Relaxed structures from a DFT study of these cases:
- a layer of atomic F on the Si-terminated C49-TiSi2(021) surface; axes a < c < b, 4.9 F atoms/nm²
- subsurface interstitial F under the Si-terminated C49-TiSi2(021) surface; axes a < c < b
- inward diffusion of F at the Si-terminated C49-TiSi2(021) surface; axes a < c < b
- outward diffusion of F at the Si-terminated C49-TiSi2(021) surface; axes a < c < b
- the transition state for diffusion of F into the Si-terminated C49-TiSi2(021) surface; axes a < c < b

They can include metastable forms, forms that only their symmetry keeps from distorting, and reference structures, such as a clean host or a free molecule. Many lattices were held, and may come from another functional. Learned potentials proposed many of the starting structures, and made any amorphous part.

A slab (4 F, 48 Si and 24 Ti atoms), relaxed in rev-vdW-DF2 with the first 24 atoms held:
76
Lattice="9.3262 0 0 -3.2944 8.7249 0 0 0 25.3" pbc="T T F"
Si 5.663 0.383 5.5
Si 7.674 3.291 5.5
Si 0.358 6.2 5.5
Si 3.088 2.163 5.871
Si 5.099 5.072 5.871
Si -2.217 7.98 5.871
Ti 8.273 0.728 6.526
Ti 0.958 3.636 6.526
Ti 2.968 6.545 6.526
Ti 5.544 2.615 6.798
Ti -1.771 5.523 6.798
Ti 0.239 8.431 6.798
Si 1.403 1.179 7.454
Si 3.414 4.087 7.454
Si 5.425 6.996 7.454
Si 6.144 0.051 7.824
Si 8.154 2.959 7.824
Si 0.839 5.868 7.824
Si 4.296 1.328 8.66
Si 6.307 4.237 8.66
Si -1.009 7.145 8.66
Si 9.037 0.2 9.031
Si 1.721 3.109 9.031
Si 3.732 6.017 9.031
Ti 6.912 1.669 9.711
Ti -0.405 4.578 9.712
Ti 1.606 7.486 9.712
Ti 2.175 0.647 10.006
Ti 4.182 3.556 10.009
Ti 6.195 6.462 10.006
Si 0.044 2.119 10.621
Si 2.053 5.028 10.622
Si 4.065 7.935 10.621
Si 4.772 1 11
Si 6.782 3.907 11
Si -0.533 6.816 11
Si 2.935 2.269 11.842
Si 4.945 5.178 11.841
Si -2.369 8.085 11.835
Si 7.673 1.143 12.216
Si 0.355 4.054 12.214
Si 2.365 6.961 12.214
Ti 5.539 2.618 12.879
Ti -1.774 5.522 12.88
Ti 0.24 8.434 12.88
Ti 0.812 1.585 13.13
Ti 2.817 4.5 13.142
Ti 4.836 7.405 13.131
Si 6.007 0.148 13.794
Si 8.015 3.054 13.793
Si 0.694 5.968 13.802
Si 3.387 1.957 14.171
Si 5.397 4.865 14.171
Si -1.909 7.768 14.17
Si 8.872 0.315 15
Si 1.53 3.235 14.995
Si 3.545 6.151 14.995
Si 6.262 2.119 15.421
Si -1.055 5.029 15.428
Si 0.955 7.935 15.429
Ti 2.048 0.732 15.969
Ti 4.049 3.648 15.996
Ti 6.071 6.551 15.969
Ti -0.609 2.532 16.298
Ti 1.411 5.47 16.324
Ti 3.449 8.401 16.298
Si 4.463 1.215 16.832
Si 6.472 4.123 16.83
Si -0.86 7.042 16.846
Si 1.772 3.033 17.322
Si 3.82 5.996 17.322
Si 9.065 0.181 17.452
F 0.16 6.337 18.045
F 5.437 0.544 18.067
F 7.444 3.447 18.065
F -3.166 8.64 19.027

A slab (4 F, 48 Si and 24 Ti atoms), relaxed in rev-vdW-DF2 with the first 24 atoms held:
76
Lattice="9.3262 0 0 -3.2944 8.7249 0 0 0 25.3" pbc="T T F"
Si 5.663 0.383 5.5
Si 7.674 3.291 5.5
Si 0.358 6.2 5.5
Si 3.088 2.163 5.871
Si 5.099 5.072 5.871
Si -2.217 7.98 5.871
Ti 8.273 0.728 6.526
Ti 0.958 3.636 6.526
Ti 2.968 6.545 6.526
Ti 5.544 2.615 6.798
Ti -1.771 5.523 6.798
Ti 0.239 8.431 6.798
Si 1.403 1.179 7.454
Si 3.414 4.087 7.454
Si 5.425 6.996 7.454
Si 6.144 0.051 7.824
Si 8.154 2.959 7.824
Si 0.839 5.868 7.824
Si 4.296 1.328 8.66
Si 6.307 4.237 8.66
Si -1.009 7.145 8.66
Si 9.037 0.2 9.031
Si 1.721 3.109 9.031
Si 3.732 6.017 9.031
Ti 6.912 1.668 9.706
Ti -0.403 4.578 9.708
Ti 1.608 7.485 9.707
Ti 2.174 0.645 10.005
Ti 4.185 3.555 10.006
Ti 6.197 6.46 10.004
Si 0.046 2.117 10.626
Si 2.056 5.026 10.628
Si 4.067 7.934 10.628
Si 4.773 0.996 10.996
Si 6.784 3.906 10.994
Si -0.529 6.816 10.997
Si 2.935 2.266 11.845
Si -2.365 8.082 11.846
Si 4.955 5.173 11.854
Si 7.672 1.145 12.225
Si 0.354 4.053 12.222
Si 2.362 6.961 12.231
Ti 5.543 2.612 12.863
Ti -1.768 5.519 12.866
Ti 0.239 8.433 12.877
Ti 0.806 1.588 13.146
Ti 2.823 4.499 13.128
Ti 4.837 7.401 13.125
Si 6.014 0.157 13.804
Si 8.008 3.063 13.809
Si 0.687 5.955 13.814
Si 3.408 1.956 14.174
Si 5.454 4.824 14.191
Si -1.901 7.745 14.182
Si 8.887 0.283 15.024
Si 1.56 3.236 14.997
Si 3.596 6.108 15.011
Si 0.964 7.922 15.428
Si 6.279 2.149 15.46
Si -1.084 5.006 15.482
Ti 2.065 0.726 15.969
Ti 4.093 3.652 15.978
Ti 6.07 6.507 15.968
Ti -0.579 2.519 16.288
Ti 1.454 5.484 16.31
Ti 3.445 8.355 16.299
Si 4.489 1.209 16.824
Si -0.846 7.024 16.857
Si 6.616 4.003 17.044
Si 1.79 3.05 17.323
Si 9.031 0.158 17.474
Si 3.78 6.023 17.469
F 5.427 0.529 18.071
F 0.178 6.343 18.054
F 4.139 5.693 19.035
F -3.113 8.608 19.019

A slab (4 F, 48 Si and 24 Ti atoms), relaxed in rev-vdW-DF2 with the first 24 atoms held:
76
Lattice="9.3262 0 0 -3.2944 8.7249 0 0 0 25.3" pbc="T T F"
Si 5.663 0.383 5.5
Si 7.674 3.291 5.5
Si 0.358 6.2 5.5
Si 3.088 2.163 5.871
Si 5.099 5.072 5.871
Si -2.217 7.98 5.871
Ti 8.273 0.728 6.526
Ti 0.958 3.636 6.526
Ti 2.968 6.545 6.526
Ti 5.544 2.615 6.798
Ti -1.771 5.523 6.798
Ti 0.239 8.431 6.798
Si 1.403 1.179 7.454
Si 3.414 4.087 7.454
Si 5.425 6.996 7.454
Si 6.144 0.051 7.824
Si 8.154 2.959 7.824
Si 0.839 5.868 7.824
Si 4.296 1.328 8.66
Si 6.307 4.237 8.66
Si -1.009 7.145 8.66
Si 9.037 0.2 9.031
Si 1.721 3.109 9.031
Si 3.732 6.017 9.031
Ti 6.91 1.667 9.709
Ti -0.403 4.58 9.709
Ti 1.604 7.488 9.709
Ti 2.172 0.647 10.007
Ti 4.183 3.554 10.007
Ti 6.195 6.465 10.007
Si 0.041 2.121 10.625
Si 2.054 5.03 10.625
Si 4.062 7.935 10.625
Si 4.767 0.996 10.997
Si 6.782 3.908 10.994
Si -0.532 6.822 10.997
Si 2.929 2.268 11.844
Si 4.949 5.175 11.848
Si -2.371 8.092 11.844
Si 7.67 1.141 12.213
Si 0.358 4.055 12.213
Si 2.371 6.958 12.216
Ti 5.54 2.612 12.861
Ti -1.77 5.528 12.862
Ti 0.24 8.431 12.89
Ti 2.822 4.498 13.131
Ti 4.832 7.404 13.131
Ti 0.798 1.598 13.152
Si 6 0.163 13.818
Si 7.992 3.071 13.814
Si 0.683 5.963 13.818
Si 3.405 1.944 14.171
Si 5.443 4.834 14.178
Si -1.9 7.762 14.171
Si 8.867 0.311 15.005
Si 1.558 3.228 15.005
Si 3.591 6.115 14.995
Si 6.286 2.118 15.377
Si -1.043 5.004 15.377
Si 0.968 7.928 15.457
Ti 2.079 0.712 16.004
Ti 4.099 3.621 15.984
Ti 6.104 6.519 15.984
Ti -0.583 2.552 16.325
Ti 1.441 5.452 16.313
Ti 3.452 8.36 16.312
Si 4.509 1.259 16.865
Si -0.868 6.97 16.865
Si 9.152 0.143 17.328
Si 1.816 3.021 17.328
Si 3.835 5.946 17.327
Si 6.081 4.393 17.565
F 7.539 3.386 17.83
F 5.553 0.538 18.031
F 0.175 6.247 18.031
F 5.869 4.535 19.182

A slab (4 F, 48 Si and 24 Ti atoms), relaxed in rev-vdW-DF2 with the first 24 atoms held:
76
Lattice="9.3262 0 0 -3.2944 8.7249 0 0 0 25.3" pbc="T T F"
Si 5.663 0.383 5.5
Si 7.674 3.291 5.5
Si 0.358 6.2 5.5
Si 3.088 2.163 5.871
Si 5.099 5.072 5.871
Si -2.217 7.98 5.871
Ti 8.273 0.728 6.526
Ti 0.958 3.636 6.526
Ti 2.968 6.545 6.526
Ti 5.544 2.615 6.798
Ti -1.771 5.523 6.798
Ti 0.239 8.431 6.798
Si 1.403 1.179 7.454
Si 3.414 4.087 7.454
Si 5.425 6.996 7.454
Si 6.144 0.051 7.824
Si 8.154 2.959 7.824
Si 0.839 5.868 7.824
Si 4.296 1.328 8.66
Si 6.307 4.237 8.66
Si -1.009 7.145 8.66
Si 9.037 0.2 9.031
Si 1.721 3.109 9.031
Si 3.732 6.017 9.031
Ti 6.914 1.668 9.718
Ti -0.409 4.575 9.714
Ti 1.607 7.492 9.714
Ti 2.172 0.651 10.026
Ti 4.187 3.553 10.008
Ti 6.19 6.463 10.026
Si 0.037 2.105 10.616
Si 2.058 5.025 10.608
Si 4.076 7.947 10.616
Si 4.77 1.012 11
Si 6.77 3.905 11
Si -0.587 6.854 10.987
Si -2.421 8.121 11.849
Si 2.932 2.28 11.869
Si 4.935 5.177 11.868
Si 7.658 1.153 12.232
Si 0.35 4.001 12.191
Si 2.413 6.984 12.192
Ti 5.532 2.623 12.894
Ti -1.828 5.514 12.892
Ti 0.228 8.487 12.892
Ti 2.855 4.474 13.123
Ti 0.805 1.607 13.18
Ti 4.813 7.404 13.18
Si 0.497 6.104 13.337
Si 5.995 0.159 13.816
Si 8.001 3.061 13.816
Si 3.414 1.943 14.218
Si 5.42 4.846 14.218
Si -1.938 7.788 14.183
F 1.36 5.506 14.72
Si 8.838 0.338 15.02
Si 1.599 3.118 15.151
Si 3.679 6.129 15.152
Si 6.256 2.123 15.442
Si -1.147 4.987 15.498
Si 0.962 8.037 15.498
Ti 2.027 0.688 16.045
Ti 4.068 3.635 16.042
Ti 6.105 6.586 16.045
Ti -0.627 2.558 16.318
Ti 3.418 8.409 16.317
Ti 1.49 5.419 16.802
Si -0.781 6.988 16.793
Si 4.454 1.243 16.918
Si 6.442 4.12 16.918
Si 9.084 0.168 17.361
Si 1.814 2.966 17.47
Si 3.9 5.981 17.471
F 5.467 0.542 18.117
F 7.455 3.42 18.116
F 0.153 6.344 18.163

A slab (4 F, 48 Si and 24 Ti atoms), relaxed in rev-vdW-DF2 with the first 24 atoms held:
76
Lattice="9.3262 0 0 -3.2944 8.7249 0 0 0 25.3" pbc="T T F"
Si 5.663 0.383 5.5
Si 7.674 3.291 5.5
Si 0.358 6.2 5.5
Si 3.088 2.163 5.871
Si 5.099 5.072 5.871
Si -2.217 7.98 5.871
Ti 8.273 0.728 6.526
Ti 0.958 3.636 6.526
Ti 2.968 6.545 6.526
Ti 5.544 2.615 6.798
Ti -1.771 5.523 6.798
Ti 0.239 8.431 6.798
Si 1.403 1.179 7.454
Si 3.414 4.087 7.454
Si 5.425 6.996 7.454
Si 6.144 0.051 7.824
Si 8.154 2.959 7.824
Si 0.839 5.868 7.824
Si 4.296 1.328 8.66
Si 6.307 4.237 8.66
Si -1.009 7.145 8.66
Si 9.037 0.2 9.031
Si 1.721 3.109 9.031
Si 3.732 6.017 9.031
Ti 6.922 1.668 9.697
Ti -0.411 4.57 9.723
Ti 1.606 7.477 9.721
Ti 2.18 0.656 9.991
Ti 4.179 3.556 10.016
Ti 6.192 6.466 10.024
Si 0.048 2.113 10.616
Si 2.054 5.012 10.636
Si 4.073 7.934 10.637
Si 4.792 1.016 10.966
Si 6.759 3.886 11.001
Si -0.559 6.807 10.993
Si -2.34 8.155 11.822
Si 2.951 2.247 11.867
Si 4.947 5.169 11.908
Si 7.66 1.159 12.214
Si 0.339 4.042 12.231
Si 2.399 6.924 12.228
Ti 0.313 8.417 12.745
Ti -1.782 5.45 12.847
Ti 5.491 2.587 12.869
Ti 0.785 1.609 13.169
Ti 2.803 4.447 13.179
Ti 4.857 7.477 13.163
Si 6.008 0.14 13.771
Si 7.974 3.056 13.825
Si 0.661 5.954 13.776
F -2.615 6.949 14.242
Si 3.3 1.846 14.275
Si 5.369 4.729 14.252
Si -1.42 8.401 14.451
Si 3.562 6.12 15.024
Si 8.797 0.465 15.092
Si 1.48 3.255 15.077
Si 6.197 2.126 15.425
Si 0.903 7.946 15.358
Si -1.092 5.023 15.475
Ti 3.983 3.604 16.051
Ti 1.353 5.548 16.269
Ti 5.929 6.556 16.303
Ti 3.321 8.401 16.272
Ti -0.718 2.631 16.361
Ti 1.836 0.869 16.596
Si 4.418 1.163 16.866
Si 6.435 4.105 16.891
Si -0.832 7.072 16.896
Si 8.861 0.194 17.45
Si 1.679 3.279 17.436
Si 3.656 5.973 17.387
F 5.477 0.471 18.044
F 7.398 3.36 18.12
F 0.196 6.322 18.07

A slab (4 F, 48 Si and 24 Ti atoms), relaxed in rev-vdW-DF2 with the first 24 atoms held:
76
Lattice="9.3262 0 0 -3.2944 8.7249 0 0 0 25.3" pbc="T T F"
Si 5.663 0.383 5.5
Si 7.674 3.291 5.5
Si 0.358 6.2 5.5
Si 3.088 2.163 5.871
Si 5.099 5.072 5.871
Si -2.217 7.98 5.871
Ti 8.273 0.728 6.526
Ti 0.958 3.636 6.526
Ti 2.968 6.545 6.526
Ti 5.544 2.615 6.798
Ti -1.771 5.523 6.798
Ti 0.239 8.431 6.798
Si 1.403 1.179 7.454
Si 3.414 4.087 7.454
Si 5.425 6.996 7.454
Si 6.144 0.051 7.824
Si 8.154 2.959 7.824
Si 0.839 5.868 7.824
Si 4.296 1.328 8.66
Si 6.307 4.237 8.66
Si -1.009 7.145 8.66
Si 9.037 0.2 9.031
Si 1.721 3.109 9.031
Si 3.732 6.017 9.031
Ti 6.913 1.666 9.712
Ti -0.4 4.577 9.712
Ti 1.608 7.485 9.722
Ti 2.172 0.648 9.99
Ti 4.185 3.554 9.995
Ti 6.196 6.463 9.996
Si 0.038 2.123 10.625
Si 2.056 5.028 10.628
Si 4.065 7.934 10.628
Si 4.773 0.996 11.003
Si 6.789 3.903 11.008
Si -0.529 6.816 11.003
Si 2.911 2.275 11.803
Si 4.947 5.177 11.82
Si -2.383 8.106 11.804
Si 7.654 1.149 12.243
Si 0.344 4.067 12.243
Si 2.36 6.965 12.253
Ti 0.244 8.428 12.843
Ti 5.533 2.607 12.887
Ti -1.768 5.535 12.887
Ti 0.796 1.598 13.131
Ti 2.828 4.48 13.135
Ti 4.85 7.405 13.135
Si 6.033 0.137 13.841
Si 7.987 3.075 13.849
Si 0.719 5.941 13.841
Si 3.333 1.996 14.117
Si 5.4 4.863 14.128
Si -1.973 7.809 14.117
Si 8.866 0.36 15.022
Si 1.511 3.211 15.022
Si 3.523 6.16 14.969
F 0.387 8.332 15.23
Si 6.216 2.045 15.498
Si -1.002 5.095 15.498
Ti 4.069 3.622 15.886
Ti 6.091 6.547 15.886
Ti 2.029 0.746 16.119
Ti -0.624 2.58 16.34
Ti 1.519 5.38 16.316
Ti 3.546 8.311 16.316
Si 6.418 4.159 16.801
Si 0.998 7.907 16.875
Si 4.428 1.527 17.279
Si 3.95 5.865 17.284
Si -1.148 6.951 17.278
Si 9.151 0.114 17.36
Si 1.842 3.032 17.36
F 7.405 3.474 18.034
F 4.885 1.626 18.847
F -1.079 6.489 18.846

A slab (4 F, 48 Si and 24 Ti atoms), relaxed in rev-vdW-DF2 with the first 24 atoms held:
76
Lattice="9.3262 0 0 -3.2944 8.7249 0 0 0 25.3" pbc="T T F"
Si 5.663 0.383 5.5
Si 7.674 3.291 5.5
Si 0.358 6.2 5.5
Si 3.088 2.163 5.871
Si 5.099 5.072 5.871
Si -2.217 7.98 5.871
Ti 8.273 0.728 6.526
Ti 0.958 3.636 6.526
Ti 2.968 6.545 6.526
Ti 5.544 2.615 6.798
Ti -1.771 5.523 6.798
Ti 0.239 8.431 6.798
Si 1.403 1.179 7.454
Si 3.414 4.087 7.454
Si 5.425 6.996 7.454
Si 6.144 0.051 7.824
Si 8.154 2.959 7.824
Si 0.839 5.868 7.824
Si 4.296 1.328 8.66
Si 6.307 4.237 8.66
Si -1.009 7.145 8.66
Si 9.037 0.2 9.031
Si 1.721 3.109 9.031
Si 3.732 6.017 9.031
Ti 6.92 1.668 9.707
Ti -0.4 4.57 9.707
Ti 1.598 7.492 9.658
Ti 2.17 0.649 10.008
Ti 4.184 3.567 10.034
Ti 6.183 6.459 10.034
Si 0.053 2.112 10.629
Si 2.026 5 10.604
Si 4.08 7.972 10.603
Si 4.766 1.022 11
Si 6.86 3.854 11.016
Si -0.557 6.814 10.999
Si 2.935 2.239 11.876
Si 5.105 5.068 11.911
Si -2.342 8.097 11.876
Si 2.007 7.204 12.008
Si 7.669 1.134 12.234
Si 0.364 4.057 12.234
F 3.275 6.335 12.79
Ti 5.569 2.599 12.923
Ti -1.748 5.505 12.923
Ti 0.204 8.456 12.951
Ti 0.824 1.58 13.182
Ti 2.806 4.342 13.23
Ti 4.973 7.475 13.231
Si 6.022 0.192 13.836
Si 8.036 3.041 13.842
Si 0.663 5.932 13.836
Si 3.419 1.928 14.243
Si 5.44 4.836 14.245
Si -1.879 7.754 14.243
Si 8.91 0.329 15.079
Si 1.556 3.182 15.079
Si 3.679 6.054 15.241
Si 6.297 2.1 15.478
Si -1.024 5 15.478
Si 0.993 7.91 15.46
Ti 2.099 0.699 16.089
Ti 4.103 3.582 16.089
Ti 6.141 6.531 16.089
Ti 1.451 5.456 16.325
Ti 3.451 8.348 16.324
Ti -0.581 2.551 16.367
Si 4.52 1.169 16.901
Si 6.511 4.095 16.921
Si -0.78 6.992 16.902
Si 9.121 0.128 17.401
Si 1.819 3.056 17.401
Si 3.869 5.922 17.547
F 5.524 0.441 18.098
F 7.521 3.397 18.128
F 0.257 6.312 18.098

A slab (4 F, 48 Si and 24 Ti atoms), relaxed in rev-vdW-DF2 with the first 24 atoms held:
76
Lattice="9.3262 0 0 -3.2944 8.7249 0 0 0 25.3" pbc="T T F"
Si 5.663 0.383 5.5
Si 7.674 3.291 5.5
Si 0.358 6.2 5.5
Si 3.088 2.163 5.871
Si 5.099 5.072 5.871
Si -2.217 7.98 5.871
Ti 8.273 0.728 6.526
Ti 0.958 3.636 6.526
Ti 2.968 6.545 6.526
Ti 5.544 2.615 6.798
Ti -1.771 5.523 6.798
Ti 0.239 8.431 6.798
Si 1.403 1.179 7.454
Si 3.414 4.087 7.454
Si 5.425 6.996 7.454
Si 6.144 0.051 7.824
Si 8.154 2.959 7.824
Si 0.839 5.868 7.824
Si 4.296 1.328 8.66
Si 6.307 4.237 8.66
Si -1.009 7.145 8.66
Si 9.037 0.2 9.031
Si 1.721 3.109 9.031
Si 3.732 6.017 9.031
Ti 1.605 7.487 9.555
Ti 6.913 1.66 9.742
Ti -0.395 4.58 9.742
Ti 2.174 0.646 10.034
Ti 4.191 3.566 10.023
Ti 6.187 6.453 10.023
Si 2.082 4.98 10.633
Si 4.119 7.926 10.633
Si 0.046 2.117 10.656
Si 4.703 1.148 10.963
Si 6.788 3.904 11.023
Si -0.697 6.828 10.963
F 1.527 7.541 11.637
Si 2.888 2.288 11.878
Si 4.96 5.168 11.898
Si -2.405 8.123 11.878
Si 7.667 1.138 12.257
Si 0.36 4.058 12.257
Si 2.602 6.797 12.759
Ti 5.54 2.607 12.927
Ti -1.765 5.529 12.927
Ti 0.175 8.475 13.043
Ti 0.805 1.592 13.208
Ti 2.822 4.437 13.213
Ti 4.888 7.425 13.213
Si 6.019 0.199 13.943
Si 8.019 3.053 13.851
Si 0.656 5.931 13.943
Si 3.382 1.963 14.244
Si 5.443 4.833 14.244
Si -1.926 7.776 14.244
Si 8.846 0.338 15.088
Si 1.525 3.239 15.088
Si 3.596 6.11 15.124
Si 6.267 2.137 15.512
Si -1.069 5.016 15.512
Si 0.957 7.935 15.568
Ti 2.043 0.737 16.09
Ti 4.055 3.639 16.063
Ti 6.07 6.554 16.062
Ti -0.612 2.572 16.376
Ti 1.401 5.465 16.421
Ti 3.424 8.391 16.421
Si 4.471 1.229 16.935
Si 6.449 4.138 16.936
Si -0.854 7.016 16.935
Si 9.111 0.161 17.42
Si 1.784 3.052 17.42
Si 3.818 5.958 17.452
F 7.457 3.44 18.139
F 5.469 0.572 18.172
F 0.112 6.313 18.172

A slab (4 F, 48 Si and 24 Ti atoms), relaxed in rev-vdW-DF2 with the first 24 atoms held:
76
Lattice="9.3262 0 0 -3.2944 8.7249 0 0 0 25.3" pbc="T T F"
Si 5.663 0.383 5.5
Si 7.674 3.291 5.5
Si 0.358 6.2 5.5
Si 3.088 2.163 5.871
Si 5.099 5.072 5.871
Si -2.217 7.98 5.871
Ti 8.273 0.728 6.526
Ti 0.958 3.636 6.526
Ti 2.968 6.545 6.526
Ti 5.544 2.615 6.798
Ti -1.771 5.523 6.798
Ti 0.239 8.431 6.798
Si 1.403 1.179 7.454
Si 3.414 4.087 7.454
Si 5.425 6.996 7.454
Si 6.144 0.051 7.824
Si 8.154 2.959 7.824
Si 0.839 5.868 7.824
Si 4.296 1.328 8.66
Si 6.307 4.237 8.66
Si -1.009 7.145 8.66
Si 9.037 0.2 9.031
Si 1.721 3.109 9.031
Si 3.732 6.017 9.031
Ti 6.914 1.671 9.713
Ti -0.403 4.577 9.714
Ti 1.605 7.483 9.713
Ti 2.175 0.648 10.005
Ti 4.184 3.553 10.005
Ti 6.19 6.466 10.007
Si 0.044 2.12 10.626
Si 2.053 5.026 10.626
Si 4.06 7.939 10.622
Si 4.774 0.998 11
Si 6.778 3.912 10.998
Si -0.538 6.819 10.998
Si 2.931 2.272 11.833
Si 4.927 5.183 11.829
Si -2.382 8.101 11.829
Si 7.671 1.146 12.216
Si 0.36 4.049 12.225
Si 2.364 6.96 12.216
Ti 5.555 2.625 12.873
Ti -1.784 5.531 12.862
Ti 0.234 8.417 12.872
Ti 4.822 7.412 13.137
Ti 0.823 1.603 13.152
Ti 2.813 4.48 13.152
Si 5.995 0.154 13.8
Si 8.021 3.068 13.802
Si 0.69 5.954 13.802
Si 3.413 1.938 14.15
Si 5.391 4.885 14.149
Si -1.939 7.773 14.148
Si 8.841 0.355 14.994
Si 3.517 6.145 14.995
Si 1.639 3.165 15.151
Si 6.292 2.139 15.427
Si -1.099 5.058 15.371
Si 0.948 7.9 15.426
Ti 2.065 0.663 15.95
Ti 4.13 3.65 15.95
Ti 6.032 6.576 15.973
Ti 3.431 8.374 16.293
Ti -0.554 2.66 16.357
Ti 1.337 5.396 16.357
Si 4.483 1.199 16.818
Si 6.465 4.165 16.839
Si -0.886 7.022 16.839
Si 9.125 0.22 17.312
Si 3.744 5.927 17.312
F 0.555 3.913 17.637
Si 2.58 2.514 17.686
F 5.471 0.517 18.045
F 7.31 3.479 18.127
F 0.057 6.471 18.125

A slab (4 F, 48 Si and 24 Ti atoms), relaxed in rev-vdW-DF2 with the first 24 atoms held:
76
Lattice="9.3262 0 0 -3.2944 8.7249 0 0 0 25.3" pbc="T T F"
Si 5.663 0.383 5.5
Si 7.674 3.291 5.5
Si 0.358 6.2 5.5
Si 3.088 2.163 5.871
Si 5.099 5.072 5.871
Si -2.217 7.98 5.871
Ti 8.273 0.728 6.526
Ti 0.958 3.636 6.526
Ti 2.968 6.545 6.526
Ti 5.544 2.615 6.798
Ti -1.771 5.523 6.798
Ti 0.239 8.431 6.798
Si 1.403 1.179 7.454
Si 3.414 4.087 7.454
Si 5.425 6.996 7.454
Si 6.144 0.051 7.824
Si 8.154 2.959 7.824
Si 0.839 5.868 7.824
Si 4.296 1.328 8.66
Si 6.307 4.237 8.66
Si -1.009 7.145 8.66
Si 9.037 0.2 9.031
Si 1.721 3.109 9.031
Si 3.732 6.017 9.031
Ti 6.917 1.665 9.715
Ti -0.412 4.577 9.708
Ti 1.611 7.49 9.713
Ti 2.17 0.648 10
Ti 4.171 3.559 10.003
Ti 6.194 6.469 10
Si 0.044 2.115 10.645
Si 2.043 5.038 10.617
Si 4.074 7.945 10.647
Si 4.794 0.996 11.008
Si 6.775 3.885 10.994
Si -0.554 6.835 10.966
Si 2.952 2.234 11.84
Si 4.958 5.186 11.828
Si -2.346 8.083 11.859
Si 0.37 4.003 12.198
Si 2.412 6.966 12.226
Si 7.682 1.156 12.26
Ti 5.565 2.608 12.91
Ti -1.875 5.461 12.859
Ti 0.293 8.505 12.92
Ti 2.887 4.455 13.034
Ti 0.815 1.593 13.17
Ti 4.852 7.413 13.155
F -0.129 6.417 13.568
Si 6.023 0.119 13.876
Si 8.063 3.138 13.879
Si 3.398 1.989 14.177
Si 5.396 4.84 14.175
Si -2.011 7.851 14.184
Si 1.299 5.724 14.317
Si 8.823 0.354 15.038
Si 1.555 3.332 15.024
Si 3.579 6.122 15.086
Si 6.316 2.138 15.513
Si 1.015 7.983 15.627
Si -1.121 4.979 15.773
Ti 2.102 0.758 15.988
Ti 4.056 3.646 16.017
Ti 6.067 6.532 15.982
Ti -0.531 2.511 16.315
Ti 3.494 8.413 16.413
Ti 1.373 5.539 16.74
Si 4.516 1.27 16.921
Si -0.901 7.114 16.91
Si 6.384 4.103 17.032
Si 9.233 0.118 17.376
Si 1.811 3.049 17.355
Si 3.885 5.948 17.414
F 5.493 0.66 18.188
F 0.031 6.504 18.252
F 6.791 3.785 18.593

A slab (4 F, 48 Si and 24 Ti atoms), relaxed in rev-vdW-DF2 with the first 24 atoms held:
76
Lattice="9.3262 0 0 -3.2944 8.7249 0 0 0 25.3" pbc="T T F"
Si 5.663 0.383 5.5
Si 7.674 3.291 5.5
Si 0.358 6.2 5.5
Si 3.088 2.163 5.871
Si 5.099 5.072 5.871
Si -2.217 7.98 5.871
Ti 8.273 0.728 6.526
Ti 0.958 3.636 6.526
Ti 2.968 6.545 6.526
Ti 5.544 2.615 6.798
Ti -1.771 5.523 6.798
Ti 0.239 8.431 6.798
Si 1.403 1.179 7.454
Si 3.414 4.087 7.454
Si 5.425 6.996 7.454
Si 6.144 0.051 7.824
Si 8.154 2.959 7.824
Si 0.839 5.868 7.824
Si 4.296 1.328 8.66
Si 6.307 4.237 8.66
Si -1.009 7.145 8.66
Si 9.037 0.2 9.031
Si 1.721 3.109 9.031
Si 3.732 6.017 9.031
Ti 6.911 1.666 9.707
Ti -0.407 4.576 9.702
Ti 1.607 7.491 9.699
Ti 2.17 0.639 10.003
Ti 4.187 3.565 10.015
Ti 6.186 6.456 10.002
Si 0.044 2.116 10.624
Si 2.056 5.028 10.629
Si 4.081 7.938 10.613
Si 4.775 0.995 11.003
Si 6.782 3.901 10.995
Si -0.532 6.803 10.996
Si 2.938 2.267 11.832
Si -2.381 8.067 11.835
Si 5.009 5.152 11.951
Si 7.658 1.151 12.228
Si 0.352 4.051 12.216
Si 2.421 7.005 12.178
Ti 5.533 2.619 12.88
Ti -1.751 5.5 12.852
Ti 0.233 8.412 12.885
Ti 0.817 1.551 13.115
Ti 2.81 4.499 13.141
Ti 4.819 7.415 13.144
Si 0.823 6.035 13.707
Si 8.018 3.011 13.804
Si 5.991 0.187 13.854
Si 3.4 1.922 14.147
Si -1.951 7.738 14.168
Si 5.629 4.774 14.38
F -0.524 5.407 14.775
Si 8.855 0.297 15.001
Si 1.533 3.19 14.958
Si 3.644 6.065 15.035
Si 6.312 2.207 15.493
Si 0.958 7.866 15.48
Ti 2.053 0.685 15.919
Ti 4.014 3.56 15.994
Ti 5.996 6.633 16.144
Ti 1.429 5.377 16.241
Ti -0.526 2.479 16.291
Ti 3.432 8.397 16.305
Si 4.49 1.195 16.804
Si -1.705 4.701 16.84
Si -0.795 6.987 17.068
Si 9.13 0.168 17.349
Si 1.796 3.006 17.277
Si 3.721 5.975 17.395
Si 5.516 4.395 17.892
F 5.482 0.522 18.035
F -0.471 7.288 18.656
F 5.532 4.306 19.523
